First-principles data

La2BiFeO6 [P-6m2] by RPBE → density of states within about 0.2 eV of the Fermi level 0.259 states/eV per atom, spin polarisation near the Fermi level 1.19 %, largest spin moment on one atom 3.870 μB
hexagonal Mo1 N3 Ta2 [P-6] by WC → density of states within about 0.2 eV of the Fermi level 0.437 states/eV per atom
trigonal O1 Pt1 Te1 [P3m1] by rVV10 (remark: doubtful) → density of states within about 0.2 eV of the Fermi level 0.106 states/eV per atom
hexagonal Pb1 V3 [P6_3/mmc], +1% biaxial strain in the (0001) plane by WC → density of states within about 0.2 eV of the Fermi level 1.342 states/eV per atom
trigonal Ag2 Cu1 Sn1 [P3m1], at 20 GPa by r²SCAN+rVV10 → density of states within about 0.2 eV of the Fermi level 0.281 states/eV per atom, mean Fermi velocity 9.793 10⁵ m/s
tetragonal Co1 Fe4 Pt3 [I4/mmm], +1.2% biaxial strain in the (001) plane by DFT (LDA) → density of states within about 0.2 eV of the Fermi level 0.920 states/eV per atom, spin polarisation near the Fermi level -49.26 %, largest spin moment on one atom 2.770 μB
orthorhombic Ga1 Ge1 La1 Pt2 [Pmm2] by MS2 → density of states within about 0.2 eV of the Fermi level 0.539 states/eV per atom
tetragonal O6 Ru1 Sr2 Ti1 [I4/m], -1.2% biaxial strain in the (001) plane by DFT-PBE → density of states within about 0.2 eV of the Fermi level 0.235 states/eV per atom, spin polarisation near the Fermi level -88.53 %, largest spin moment on one atom 1.056 μB, energy relative to the unstrained cell 3.722 meV/atom, mean in-plane stress, positive in tension -3.837 GPa
CsCl-type CuZr by LDA (VWN) → density of states within about 0.2 eV of the Fermi level 1.396 states/eV per atom, mean Fermi velocity 2.966 10⁵ m/s, largest spin moment on one atom 0.000 μB
InAuO [Cmme], at 6 GPa by PBE+D3(BJ) → density of states within about 0.2 eV of the Fermi level 0.100 states/eV per atom
trigonal C2 Ge2 Nb1 Si3 [P3m1], at 15 GPa by DFT-PBE → density of states within about 0.2 eV of the Fermi level 0.243 states/eV per atom
ReMoO6 [P4/mmm], on the lattice of CrMoO6 by DFT-PBE → density of states within about 0.2 eV of the Fermi level 0.147 states/eV per atom